Simulation summary

cubic MgO (magnesia) [Fm-3m], scandium-hydrogen pair (Sc_Mg–H_i), charge-state-specific ground-state geometry; DD-r²SCAN (remark: the pair may not be bound; not checked against measurements); lowest eigenvalue of the elastic dipole tensor in charge state +2, with the Fermi level at the VBM (positive for lattice expansion): 8.5 eV; P2 (principal elastic dipole components ordered P1 ≤ P2 ≤ P3, positive = expansive), q = +2, EF = E_VBM: 13.9 eV; largest eigenvalue of the defect force-dipole tensor at charge +2, with the Fermi level at the valence band edge (positive when the defect expands the lattice): 13.9 eV
wurtzite AlN [P63mc], O on N's site next to Sc on Al's site, in its lowest form at each charge; r²SCAN (remark: not checked against measurements); lowest eigenvalue of the elastic dipole tensor in charge state -1, with the Fermi level at the VBM (positive for lattice expansion): 9.2 eV; P2 (principal elastic dipole components ordered P1 ≤ P2 ≤ P3, positive = expansive), q = -1, EF = E_VBM: 19.1 eV; largest eigenvalue of the defect force-dipole tensor at charge -1, with the Fermi level at the valence band edge (positive when the defect expands the lattice): 21.2 eV
tetragonal HfSiO4 (hafnium orthosilicate) [I4_1/amd], silicon-vacancy pair (Si_Hf–Vac_Hf), charge-state-specific ground-state geometry; HSE (remark: the supercell may bias an open shell's anisotropy; not checked against measurements); lowest eigenvalue of the elastic dipole tensor in charge state 0 (positive for lattice expansion): -0.7 eV; intermediate principal elastic dipole component, charge 0 (sign convention: positive = expansive): 10.0 eV; largest principal value of the elastic dipole tensor in charge state 0 (positive for lattice expansion): 22.3 eV
low quartz (silicon dioxide), fluorine-tin pair (F_O–Sn_Si), charge-state-specific ground-state geometry; HSE (remark: not checked against measurements); lowest eigenvalue of the elastic dipole tensor in charge state +1, with the Fermi level at the VBM (positive for lattice expansion): -4.5 eV; P2 (principal elastic dipole components ordered P1 ≤ P2 ≤ P3, positive = expansive), q = +1, EF = E_VBM: 0.3 eV; largest eigenvalue of the defect force-dipole tensor at charge +1, with the Fermi level at the valence band edge (positive when the defect expands the lattice): 7.6 eV
β-Ga2O3 [C2/m], Be on Ga's site next to Cl on O's site, in its lowest form at each charge; DD-r²SCAN (remark: not checked against measurements); lowest eigenvalue of the elastic dipole tensor in charge state 0 (positive for lattice expansion): -1.5 eV; intermediate principal elastic dipole component, charge 0 (sign convention: positive = expansive): -1.1 eV; largest principal value of the elastic dipole tensor in charge state 0 (positive for lattice expansion): 9.0 eV
zinc-blende GaP [F-43m], Mg on Ga's site next to a vacancy of Ga, in its lowest form at each charge; r²SCAN (remark: the pair may not be bound; not checked against measurements); lowest eigenvalue of the elastic dipole tensor in charge state -4, with the Fermi level at the VBM (positive for lattice expansion): -2.8 eV; P2 (principal elastic dipole components ordered P1 ≤ P2 ≤ P3, positive = expansive), q = -4, EF = E_VBM: -1.8 eV; largest eigenvalue of the defect force-dipole tensor at charge -4, with the Fermi level at the valence band edge (positive when the defect expands the lattice): -1.1 eV
4H-SiC [P63mc], S on C's site next to interstitial F, in its lowest form at each charge; DD-r²SCAN (remark: not checked against measurements); lowest eigenvalue of the elastic dipole tensor in charge state +1, with the Fermi level at the VBM (positive for lattice expansion): 23.8 eV; P2 (principal elastic dipole components ordered P1 ≤ P2 ≤ P3, positive = expansive), q = +1, EF = E_VBM: 25.9 eV; largest eigenvalue of the defect force-dipole tensor at charge +1, with the Fermi level at the valence band edge (positive when the defect expands the lattice): 26.3 eV
c-silicon, gold-hydrogen pair (Au_Si–H_i), charge-state-specific ground-state geometry; DD-r²SCAN (remark: the spin is unsure); lowest eigenvalue of the elastic dipole tensor in charge state 0 (positive for lattice expansion): 0.6 eV; intermediate principal elastic dipole component, charge 0 (sign convention: positive = expansive): 1.7 eV; largest principal value of the elastic dipole tensor in charge state 0 (positive for lattice expansion): 9.4 eV
baddeleyite-type hafnia, silicon-tantalum pair (Si_Hf–Ta_Hf), charge-state-specific ground-state geometry; DD-r²SCAN (remark: not checked against measurements); lowest eigenvalue of the elastic dipole tensor in charge state +1, with the Fermi level at the VBM (positive for lattice expansion): -22.4 eV; P2 (principal elastic dipole components ordered P1 ≤ P2 ≤ P3, positive = expansive), q = +1, EF = E_VBM: -3.7 eV; largest eigenvalue of the defect force-dipole tensor at charge +1, with the Fermi level at the valence band edge (positive when the defect expands the lattice): -0.3 eV
hexagonal La2O3 [P-3m1], N on O's site next to Si on La's site, in its lowest form at each charge; HSE (remark: not checked against measurements); lowest eigenvalue of the elastic dipole tensor in charge state -2, with the Fermi level at the VBM (positive for lattice expansion): 4.0 eV; P2 (principal elastic dipole components ordered P1 ≤ P2 ≤ P3, positive = expansive), q = -2, EF = E_VBM: 5.0 eV; largest eigenvalue of the defect force-dipole tensor at charge -2, with the Fermi level at the valence band edge (positive when the defect expands the lattice): 10.6 eV
cubic Al (aluminum) [Fm-3m], gold-vacancy pair (Au_Al–Vac_Al), in the lowest-lying minimum on its diffusion path; r²SCAN (remark: a rival form or path lies close; the same calculation in PBEsol missed its lab check); P_min, lowest principal value of the elastic dipole tensor Pij (P > 0 for expansion): -3.6 eV; median of the three elastic dipole tensor eigenvalues (positive when the crystal tends to expand): -2.0 eV; largest principal value of the elastic dipole tensor (positive for lattice expansion): -2.0 eV
rhombohedral LaAlO3 [R-3c], N on O's site next to a vacancy of La, in its lowest form at each charge; r²SCAN (remark: rough, as the host's stress is far from linear; the supercell may bias an open shell's anisotropy; not checked against measurements); lowest eigenvalue of the elastic dipole tensor in charge state +1, with the Fermi level at the VBM (positive for lattice expansion): -1.9 eV; P2 (principal elastic dipole components ordered P1 ≤ P2 ≤ P3, positive = expansive), q = +1, EF = E_VBM: 4.7 eV; largest eigenvalue of the defect force-dipole tensor at charge +1, with the Fermi level at the valence band edge (positive when the defect expands the lattice): 8.0 eV
cubic ZnTe (zinc telluride) [F-43m], nitrogen-hydrogen pair (N_Te–H_i), charge-state-specific ground-state geometry; r²SCAN (remark: not checked against measurements); lowest eigenvalue of the elastic dipole tensor in charge state 0 (positive for lattice expansion): -9.2 eV; intermediate principal elastic dipole component, charge 0 (sign convention: positive = expansive): -9.2 eV; largest principal value of the elastic dipole tensor in charge state 0 (positive for lattice expansion): -2.3 eV
beta-silicon nitride, boron-titanium pair (B_Si–Ti_Si), charge-state-specific ground-state geometry; DD-r²SCAN (remark: the supercell may bias an open shell's anisotropy; not checked against measurements); lowest eigenvalue of the elastic dipole tensor in charge state 0 (positive for lattice expansion): -3.3 eV; intermediate principal elastic dipole component, charge 0 (sign convention: positive = expansive): -2.4 eV; largest principal value of the elastic dipole tensor in charge state 0 (positive for lattice expansion): 5.1 eV
sinoite (disilicon dinitride oxide), carbon-vacancy pair (C_N–Vac_N), in the lowest-lying minimum on its diffusion path; r²SCAN (remark: a rival form or path lies close; not checked against measurements); lowest eigenvalue of the elastic dipole tensor in charge state 0 (positive for lattice expansion): -5.7 eV; intermediate principal elastic dipole component, charge 0 (sign convention: positive = expansive): 1.4 eV; largest principal value of the elastic dipole tensor in charge state 0 (positive for lattice expansion): 8.4 eV
rutile stannic oxide [P4_2/mnm], iron replacing tin, charge-state-specific ground-state geometry; r²SCAN (remark: the supercell may bias an open shell's anisotropy; not checked against measurements); lowest eigenvalue of the elastic dipole tensor in charge state 0 (positive for lattice expansion): -13.7 eV; intermediate principal elastic dipole component, charge 0 (sign convention: positive = expansive): -6.2 eV; largest principal value of the elastic dipole tensor in charge state 0 (positive for lattice expansion): -4.7 eV
alpha-calcium fluoride, yttrium-vacancy pair (Y_Ca–Vac_F), charge-state-specific ground-state geometry; r²SCAN (remark: the supercell may bias an open shell's anisotropy; not checked against measurements); lowest eigenvalue of the elastic dipole tensor in charge state -1, with the Fermi level at the VBM (positive for lattice expansion): 4.7 eV; P2 (principal elastic dipole components ordered P1 ≤ P2 ≤ P3, positive = expansive), q = -1, EF = E_VBM: 4.8 eV; largest eigenvalue of the defect force-dipole tensor at charge -1, with the Fermi level at the valence band edge (positive when the defect expands the lattice): 5.3 eV
zinc-blende gallium(III) arsenide [F-43m], magnesium-lithium pair (Mg_Ga–Li_i), charge-state-specific ground-state geometry; HSE; lowest eigenvalue of the elastic dipole tensor in charge state 0 (positive for lattice expansion): 5.6 eV; intermediate principal elastic dipole component, charge 0 (sign convention: positive = expansive): 6.8 eV; largest principal value of the elastic dipole tensor in charge state 0 (positive for lattice expansion): 6.9 eV
monoclinic ZrO2 [P21/c], Sr on Zr's site next to a vacancy of O, in its lowest form at each charge; HSE (remark: not checked against measurements); lowest eigenvalue of the elastic dipole tensor in charge state -2, with the Fermi level at the VBM (positive for lattice expansion): 4.8 eV; P2 (principal elastic dipole components ordered P1 ≤ P2 ≤ P3, positive = expansive), q = -2, EF = E_VBM: 13.2 eV; largest eigenvalue of the defect force-dipole tensor at charge -2, with the Fermi level at the valence band edge (positive when the defect expands the lattice): 21.6 eV
diamond-cubic Ge [Fd-3m], S on Ge's site next to interstitial O, in its lowest form at each charge; HSE; lowest eigenvalue of the elastic dipole tensor in charge state +1, with the Fermi level at the VBM (positive for lattice expansion): 0.8 eV; P2 (principal elastic dipole components ordered P1 ≤ P2 ≤ P3, positive = expansive), q = +1, EF = E_VBM: 7.2 eV; largest eigenvalue of the defect force-dipole tensor at charge +1, with the Fermi level at the valence band edge (positive when the defect expands the lattice): 16.1 eV
ZrSiO4 [I41/amd], P on Si's site next to Y on Zr's site, in its lowest form at each charge; r²SCAN (remark: the pair may not be bound; not checked against measurements); lowest eigenvalue of the elastic dipole tensor in charge state -2, with the Fermi level at the VBM (positive for lattice expansion): 16.1 eV; P2 (principal elastic dipole components ordered P1 ≤ P2 ≤ P3, positive = expansive), q = -2, EF = E_VBM: 17.8 eV; largest eigenvalue of the defect force-dipole tensor at charge -2, with the Fermi level at the valence band edge (positive when the defect expands the lattice): 27.4 eV
cubic BN (boron nitride) [F-43m], interstitial argon atom, in the lowest-lying minimum on its diffusion path; GGA-PBEsol (remark: a rival form or path lies close; not checked against measurements); lowest eigenvalue of the elastic dipole tensor in charge state 0 (positive for lattice expansion): 18.3 eV; intermediate principal elastic dipole component, charge 0 (sign convention: positive = expansive): 18.3 eV; largest principal value of the elastic dipole tensor in charge state 0 (positive for lattice expansion): 99.6 eV
θ-TaN [P-6m2], Ag on Ta's site next to a vacancy of Ta, in the lowest form on its migration path; GGA-PBEsol (remark: not checked against measurements); P_min, lowest principal value of the elastic dipole tensor Pij (P > 0 for expansion): -20.9 eV; median of the three elastic dipole tensor eigenvalues (positive when the crystal tends to expand): 3.8 eV; largest principal value of the elastic dipole tensor (positive for lattice expansion): 4.1 eV
zinc-blende indium(III) phosphide [F-43m], tin-vacancy pair (Sn_In–Vac_In), charge-state-specific ground-state geometry; DD-r²SCAN; lowest eigenvalue of the elastic dipole tensor in charge state -2, with the Fermi level at the VBM (positive for lattice expansion): -9.6 eV; P2 (principal elastic dipole components ordered P1 ≤ P2 ≤ P3, positive = expansive), q = -2, EF = E_VBM: -9.4 eV; largest eigenvalue of the defect force-dipole tensor at charge -2, with the Fermi level at the valence band edge (positive when the defect expands the lattice): -8.8 eV